## bare, unpassivated NiSi(010) (space group No. 62, Pnma setting, b shortest), I atom (bonded to Si of the surface) of reacted HfI4 (split into HfI2 (on Ni and Si), I (on Ni) and I (on Si)), coverage 0.89 × 10¹⁴ cm⁻²
r2SCAN+rVV10 results
remark: the thin slab distorts; the surface is metastable, as it has a lower form; other products may be lower
d(I–Si_surf): 2.58 angstrom
vertical distance above the highest heavy atom of the adsorbate-free surface: 2.2 angstrom